Simulation summary

formula	symmetry	case	theory	result
Ni5GaAs	P4/mmm, tetragonal	in the Ni5MgAs lattice	HSE06	density of states within about 0.2 eV of the Fermi energy 0.114 states/eV per atom
K4Cu2AsSb	Amm2, orthorhombic	ε_[100] = -3%, uniaxial	r2SCAN	electron effective mass 0.38 m₀